* cubic diamond (carbon), substitutional In atom (In(C)), most favourable atomic arrangement for each defect charge: DFT-HSE06 (0/1+) defect level above the top of the valence band 0.71 eV, pressure coefficient of the (+1/0) charge transition level with respect to the valence band edge 1 meV/GPa, d[EC − ε(+1/0)]/dP 4 meV/GPa
* formation of cyclo[C(CH₃)CH₂CH₂CH₂CH]* and H* from cyclo[C(CH₃)CH₂CH₂CH₂CH₂]* on the Al₃Sc(111) facet with Al/Sc termination: RPBE//rev-vdW-DF2 (remark: not checked against measurements) surface reaction energy ΔE, each adsorbate in its own cell -0.36 eV
* alpha-cristobalite SiO₂(101) initially bearing 4.9 × 10¹⁴ F/cm², with one O replaced by 2 F at each of 3.7 × 10¹⁴ sites/cm², reaction O(surface) + 2 HF(g) → 2 F(surface) + H2O(g), periodic surface cell, 1.63 nm² in area: rev-vdW-DF2//r2SCAN+rVV10 (remark: not checked against measurements) mean energy of reaction for building up this coverage from zero -0.72 eV, ΔEr averaged over the coverage interval starting at 2.5 nm⁻² and ending at this coverage -0.60 eV
* Cl at the fcc Cu Σ19(331)[11̄0] symmetric tilt grain boundary, Γ = 1/1.11 atoms/nm²: DFT-r2SCAN (remark: this method missed its lab check) segregation energy at the most stable site, relative to a substitutional site in bulk Cu (negative = favorable segregation) -1.02 eV